DFT results

(001)-oriented SnInAu surface [C2/m], 11.6 Å slab
functional: PET-OMAD-S (machine-learned potential)
surface energy per unit area: 0.41 J/m²

(100)-oriented CdBaAsF surface [P4/nmm], 6.6 Å slab
functional: r2SCAN
ionization potential (IP): 3.61 eV

(010)-oriented β-NaFeO2-type InLiSe2 surface, 8.6 Å slab
functional: PBE0@PBE
calculated energy gap: 3.42 eV
lab value: bulk InLiSe2 (Pna21): band gap = 2.83 eV (298 K)

Fe, slab cut parallel to the (0001) plane, approximately 10 Å thick, with Cu on the outermost Fe sites
functional: LDA
remark: doubtful
electronic density of states near the Fermi level (within about 0.2 eV): 0.912 states/eV per atom

Hg2PI [R3m], ultrathin sheet, 1-layer slab
functional: PET-OMat-S (machine-learned potential)
remark: doubtful: it includes the strain energy of another functional's geometry
formation energy: -0.06 eV per atom

Zn2MgCdS3Se [Cm]
functional: r2SCAN
average volume per atom: 22.5 A^3/atom

CuPt-ordered Ga2AsSb, neutral Sb vacancy defect (VSb), calculated in a cell of 28 atoms
functional: r2SCAN
remark: doubtful
electronic density of states near the Fermi level (within about 0.4 eV): 0.128 states/eV per atom

(11-20)-oriented AlGaNP surface [P3m1], 5.2 Å slab
functional: LDA
surface energy per unit area: 0.92 J/m²

(010)-oriented Nb2AsP surface [Pc], 14.3 Å slab
functional: r²SCAN+D3(BJ)-ATM
surface energy per unit area: 2.23 J/m²

(010)-oriented ZnCdSSe surface [Pmc21], 7.0 Å slab
functional: HSE06@PBE
CBM depth below vacuum: 3.75 eV

WC-type NbN [P-6m2], (11-20) surface, 5.9 Å film
functional: PBE
surface energy per unit area: 2.80 J/m²

BiSbSe3, ultrathin sheet
functional: HSE06
CBM depth below vacuum: 4.91 eV